Calculated properties

We ran MACE-MPA-0 (machine-learned potential) on ScHfCu4Ga2 [P4/mmm] and found that its Voigt–Reuss–Hill shear modulus is 26.81 GPa, its VRH-averaged elastic modulus E is 73.65 GPa, its C$_{11}$ is 143.3 GPa, its C$_{12}$ is 48.52 GPa, its C$_{13}$ is 92.14 GPa and its C$_{33}$ is 136.3 GPa.

We ran r2SCAN+D3(BJ) on orthorhombic RbNa$_{2}$P [Pmmn] and found that its calculated electronic band gap is 0.60 eV.

We ran DFT-r2SCAN on tetragonal BaCa$_{2}$ScO$_{4}$F [I4/mcm] and found that its E$_{form}$ is -3.44 eV/atom.

We ran DFT-r2SCAN on Cu2In2S3Te [C2] (at 4 GPa) and found that its mean atomic volume is 22.0 Å3/atom.

When Tl2MnSnTe4 [I-42m] (+2% biaxial strain in the (001) plane) is calculated with BLYP, the max. atomic spin moment m$_{s}$ is 4.495 μB.

When monoclinic Pt$_{2}$CuAl$_{4}$ [C2/m] is calculated with DFT-r2SCAN, the ρ$_{calc}$ is 9.240 g/cm3, the mean NN distance is 2.561 Å, the a is 8.825 Å, the b-axis length is 3.812 Å, the cell length c is 6.087 Å and the lattice angle β of the conventional cell is 99.66 °.

We ran DFT-r2SCAN on monoclinic CdSbSe$_{2}$Cl [C2/m] and found that its mean atomic volume is 27.1 Å3/atom.

We ran DFT-r2SCAN on LuNiIn2 [Cmcm] and found that its mean atomic volume is 19.9 Å3/atom.

We ran HSE06+D3 on C8H12S4 [P-1] (remark: doubtful) and found that its m$_{e}$* is 2.45 mₑ.

We ran PET-OMat-S (machine-learned potential) on monoclinic Nb$_{2}$CoSb [P2$_{1}$/m] and found that its Voigt–Reuss–Hill shear modulus is 64.74 GPa, its VRH-averaged elastic modulus E is 170.3 GPa, its Hill-averaged Poisson ratio is 0.315, its longitudinal acoustic velocity (polycrystalline average) is 5.281 km/s, its transverse acoustic velocity v$_{T}$ in polycrystalline form is 2.744 km/s and its θ$_{D}$ from the mean sound velocity is 350.8 K.

We ran AM05 on tetragonal Ru$_{2}$NiAl$_{3}$ [P4/mmm] (-1.6% uniaxial strain along [001]) and found that its electronic density of states near the Fermi level (within about 0.2 eV) is 0.587 states/eV per atom, its energy relative to the unstrained structure is 2.931 meV/atom and its axial stress under uniaxial loading (tensile positive) is -4.291 GPa.

When orthorhombic PdPtB [Pmn2$_{1}$] is calculated with DFT-r2SCAN, the electronic density of states near the Fermi level (within about 0.4 eV) is 0.246 states/eV per atom.